First-principles data

compound	functional	remark	result
the reaction TiCpCl3* + AlCl3* → TiCpCl2* + AlCl4* on Al-terminated Al3Ti(110)	rev-vdW-DF2	a lower path, on which other bonds change too, may exist	Ti-Cl bond length in the transition state (breaking bond) 3.05 Å; forming Cl-Al bond distance at the TS 3.19 Å; magnitude of the imaginary frequency at the transition state in the rigid-slab approximation 58 1/cm; net atomic Bader charges summed over the adsorbate in the transition state -2.30 e; zero-point energy correction to the forward activation energy 0.00 eV
the reaction TiCpCl2* → TiCpCl* + Cl* on N/Ti-terminated TiN(100)	rev-vdW-DF2	-	Ti-Cl bond length in the transition state (breaking bond) 3.53 Å; magnitude of the imaginary frequency at the transition state in the rigid-slab approximation 56 1/cm; net atomic Bader charges summed over the adsorbate in the transition state -0.51 e; zero-point energy correction to the forward activation energy -0.02 eV
reaction Al(N(CH3)2)3* + TiCpCl3* → Al(N(CH3)2)3Cl* + TiCpCl2* on Al-terminated γ-TiAl(110)	rev-vdW-DF2	close to its periodic image, so may depend on the cell's size	Ti-Cl bond length in the transition state (breaking bond) 3.06 Å; forming Al-Cl bond distance at the TS 2.96 Å; magnitude of the imaginary frequency at the transition state in the rigid-slab approximation 107 1/cm; net atomic Bader charges summed over the adsorbate in the transition state -2.01 e; zero-point energy correction to the forward activation energy 0.02 eV
cleavage of chlorine from surface-bound TiCl2, with TiCl and Cl both staying adsorbed, on C54-TiSi2(111) terminated by silicon	rev-vdW-DF2	-	Ti-Cl bond length in the transition state (breaking bond) 3.36 Å; magnitude of the imaginary frequency at the transition state in the rigid-slab approximation 109 1/cm; net atomic Bader charges summed over the adsorbate in the transition state 0.13 e; zero-point energy correction to the forward activation energy -0.01 eV